At the LAK on r2SCAN geometries level, a Zn atom (bonded to 4 O and 1 H; to 4 O without the defect; 2.00 Å from the defect) at an O vacancy holding one H (charge +1; as H on metal; the missing O was bonded to 1 Ga and 2 Zn; nearest metals Ga at 1.5 Å, Zn at 2.0 Å, Zn at 2.6 Å, Ga at 2.9 Å and Ga at 2.9 Å) in amorphous InGaZnO4 generated with a cooling rate of 3 K/ps (remark: such values missed their lab check; a learned potential made the glass; includes a lasting rearrangement of the glass) shows a C_Q(⁶⁷Zn) of -17.4 MHz.

According to r2SCAN+rVV10, a surface Hf atom (bonded to 6 O; 0.9 Å below the adsorbate-free surface's top heavy atom) beside reacted SiH4 (split into SiH3 (on Hf and O) and H (on Hf)) on pristine monoclinic HfO2(001) (coverage = 0.95/nm2) (remark: the surface is metastable, as it has a lower form; other products may be lower) has a Hf-O bond length (min) of 2.03 Å and a longest Hf-O bond distance of 2.31 Å.

According to DFT-HSE06, a native Si interstitial (Si_i) in low quartz (SiO2) (total spin moment of 1 μB in the +3 charge state and 0 μB in the +2 charge state) (remark: one charge is never the lowest (negative U); an unsure charge correction; such values missed their lab check) has a lattice relaxation energy in charge state +3, starting from the relaxed structure of charge state +2 of 1.86 eV, a Huang–Rhys factor for lattice relaxation after the charge-state change +2 → +3, evaluated in charge state +3 of 44, an effective mode energy in charge state +3, one-dimensional +3/+2 configuration coordinate of 37 meV, a lattice relaxation energy in charge state +2, starting from the relaxed structure of charge state +3 of 1.77 eV, a Huang–Rhys factor for lattice relaxation after the charge-state change +3 → +2, evaluated in charge state +2 of 52 and an effective mode energy in charge state +2, one-dimensional +3/+2 configuration coordinate of 29 meV.

At the r2SCAN+rVV10 level, MoCl5 adsorbed on a full inhibitor layer of methanesulfonic acid (bound by MeSO3H → CH3SO3* + ½ H2; 6.1 per nm²), less one molecule per cell, on bare W(110) surface (1.48 nm² periodic slab model) shows a closest Mo···O contact, Mo of the molecule to O of an inhibitor of 2.33 Å, a vertical distance of the precursor's Mo above the undisturbed layer's highest heavy atom of 2.1 Å and a Q_Bader(adsorbate) of -0.86 e.

At the DFT-r2SCAN level, B solute at the (10-12)[1-210] symmetrical tilt grain boundary in hcp Ru (substitutional at the most compressed Ru site, one solute per 0.69 nm²) (remark: this method missed its lab check) shows an impurity segregation energy, bulk Ru interstitial site as zero (negative = exothermic segregation) of -0.58 eV.

According to PBEsol on r2SCAN geometries, Ge on Ti's site in Ti2N [P42/mnm] (rich limits set by the pure elements or spontaneous vacancies, ignoring other compounds) (remark: not checked against measurements) has an E_sol(Ge), Ti-rich, μ_Ge = E_bulk(Ge) of 3.52 eV and an E_sol(Ge), N-rich, μ_Ge = E_bulk(Ge) of 1.31 eV.

According to DD-r2SCAN, interstitial Ir (Ir_i) in GaN (global-minimum configuration found for each charge state) (remark: not checked against measurements) has a relaxation volume at charge +3, Fermi level at the top of the valence band of 16.1 Å^3, a charge-state +3 relaxation volume, Fermi level pinned to the conduction band edge of 34.2 Å^3, a linear strain dependence of the formation energy under in-plane biaxial tension on (001), defect charge +3, Fermi level pinned at the valence band edge of -487 meV/% and a strain sensitivity of the charged-state formation energy at the VBM, q = +3, uniaxial tensile stress along [100], signed per unit tensile strain of -164 meV/%.

At the transition-state theory on ωB97M-V//r2SCAN+rVV10 level, the reaction SiH4(g) + H* → SiH3* + H2(g) (exchange with a surface group; the molecule's Si atom gives one of its own H atoms to the leaving group, and takes the surface's) at a surface Si atom at a step's edge on Si(001)-(2×1):H with non-rebonded SB steps (4.73 nm² simulation cell) (remark: not checked against measurements; a lower path may exist) shows a log rate (base 10, s⁻¹ per free site) with the gas at 1 Torr as the initial state, at 400 °C of -11.3, a log rate (base 10, s⁻¹ per free site) with the gas at 1 Torr as the initial state, at 600 °C of -7.3, a log rate (base 10, s⁻¹ per free site) with the gas at 1 Torr as the initial state, at 800 °C of -4.8, a log rate (base 10, s⁻¹ per free site) with the gas at 1 Torr as the initial state, at 1000 °C of -3.0 and a log10 k (s⁻¹) for barrier crossing from the adsorbed state, 400 °C of -4.4.